r2SCAN+SOC predicts that a neutral tellurium antisite on the sulfur site in La2ScTe2S2 (I4/mmm, no. 139) (35-atom cell, from the pure elements) (remark: doubtful: it includes the strain energy of another functional's geometry) has an energy of formation of 2.6 eV. r2SCAN gives a neutral oxygen-site vacancy (site 2 of 4) in Mg2ZnO3 (Cmmm, no. 65) (48-atom cell, from the pure elements) an energy of formation of 6.1 eV. r2SCAN predicts that a neutral arsenic antisite on the phosphorus site in Al5P2AsSb2 (Imm2, no. 44) (70-atom cell, from the pure elements) has an energy of formation of 0.1 eV. r2SCAN+SOC predicts that a neutral barium-site vacancy (14-fold site) in Ba4CaInAl5 (P-6m2, no. 187) (44-atom cell, from the pure elements) has an energy of formation of 1.7 eV. MACE-MPA-0 (machine-learned potential) gives a neutral cobalt-site vacancy in pentlandite FeCo8S8 (34-atom cell, from the pure elements) an energy of formation of 1.0 eV. PBEsol predicts that a neutral silicon antisite on the tin site (next to 1 Ge, 2 Si and 1 Sn) in Si4GeSn3 (Pmm2, no. 25) (32-atom cell, from the pure elements) has an energy of formation of -0.1 eV. HSE06+D3(BJ) predicts that a neutral Se vacancy (site 7 of 9) in Ti2Sn3SSe9 (P1) (30-atom cell, from the pure elements) (remark: doubtful: it includes the strain energy of another functional's geometry) has an energy of formation of 1.0 eV. MACE-MPA-0 (machine-learned potential) predicts that a neutral antimony antisite on the titanium site in TiNi9Sb2 (P4/mmm, no. 123) (48-atom cell, from the pure elements) has an energy of formation of 1.5 eV. BEEF-vdW gives a neutral Sn vacancy (site 3 of 3) in Ni2InSn (Pmm2) (24-atom cell, from the pure elements) (remark: doubtful: it includes the strain energy of another functional's geometry) an energy of formation of 1.2 eV. PBEsol predicts that a neutral Cu interstitial in Sr5Cu2O8 (I4/mmm) (45-atom cell, from the pure elements) has an energy of formation of 1.1 eV. HSE06 predicts that a neutral scandium antisite on the zinc site (site 2 of 3) in Sc3Pd2Zn7 (C2/m, no. 12) (36-atom cell, from the pure elements) (remark: doubtful: it includes the strain energy of another functional's geometry) has an energy of formation of 0.5 eV. r2SCAN+rVV10+SOC gives a neutral hydrogen-site vacancy in BaGaGeH (P3m1, no. 156) (36-atom cell, from the pure elements) (remark: doubtful: it includes the strain energy of another functional's geometry) an energy of formation of 0.7 eV.